First-principles data

[HSE06-D3(BJ)//r2SCAN+rVV10] H-terminated Si(100)-(2×1) with one H per dimer atom, reaction Si-H* + Ti(OMe)4 → Si-Ti(OMe)3* + MeOH (ligand exchange on a hydrogen-ended surface), calculated in a cell of 1.18 square nanometers (remark: its k-points omit Γ, so the gap may be too wide): calculated thin-slab E_g including surface states prior to reaction = 2.12 eV, E_HOMO − E_vac of the slab before the reaction step = -5.50 eV, lowest unoccupied energy level of the starting slab with respect to vacuum = -3.38 eV, calculated transition-state bandgap of the thin slab with surface states included = 2.11 eV, calculated band gap of the thin slab after the reaction step (surface states included, any gas-phase product removed) = 2.13 eV, slab HOMO energy vs. vacuum after reaction (any gas-phase product removed) = -4.82 eV
[HSE06-D3(BJ)//r2SCAN+rVV10] H-terminated Si0.5Ge0.5(100)-(2×1) with one H per dimer atom, etch step F2(g) → 2 F (together on its neighbour Si), with the surface's Si-Si and Si-Ge parted, and Si-Ge formed (the first reaction of F2 near the Si-Si back bond of (*Ge)(*GeH)(*Si)SiH), near the site: one Si that starts bonded to Si at 2.36, Si at 2.36, Si at 2.39 and Ge at 2.41 Å, 1.22 nm² cell (remark: its k-points omit Γ, so the gap may be too wide; one random arrangement of the alloy): calculated E_g of the thin slab before reaction, surface states included = 2.07 eV, E_HOMO − E_vac of the slab before reaction = -5.27 eV, pre-reaction lowest unoccupied energy level of the slab with respect to vacuum = -3.20 eV, calculated band gap of the thin slab with adsorbed products, including surface states = 2.01 eV
[HSE06-D3(BJ)//r2SCAN+rVV10] pristine (0001) facet of β-phase Si3N4, etch step ClF3(g) → ClF (on 1 Si) + 2 F (each on 1 Si) (ClF3 breaking its Cl-F bond), computational cell spanning 1.50 nm² in the surface plane (remark: its electronic state is in doubt; the surface is metastable, as it has a lower form): calculated band gap of the thin slab with adsorbed products, including surface states = 0.67 eV
[r2SCAN+rVV10] a-Al2O3 with F at an areal density of 7.2 × 10¹⁴ cm⁻², etch step HBr(g) → Br (on 1 Al) + H (on 1 O), with the surface's O-Al and O-Al parted (HBr splitting its H-Br bond, starting over Al and O), computational cell spanning 1.11 nm² in the surface plane (remark: a surface atom is also pulled from its site; one patch of a glass that a learned potential made; the surface is metastable, as it has a lower form): calculated band gap of the thin slab with adsorbed products, including surface states = 4.08 eV